LDA predicts that VTi2HfO8 (Cmmm, orthorhombic) has a magnetic moment per atom of 0.08 Bohr magnetons per atom. HSE06@PBE gives ZrHf2O6 (P-3m1, trigonal) (at 15 gigapascals) a calculated direct band gap of 5.740 eV. SevenNet-0 (machine-learned potential) gives ordered Mg0.5Zn0.5F2 (Cmmm, orthorhombic) a G_H of 39.05 GPa and an E_VRH of 102.8 GPa. LDA gives SnCu2Ag (Amm2, orthorhombic) (-1% biaxial strain parallel to (100)) a calculated energy gap of 0.00 eV.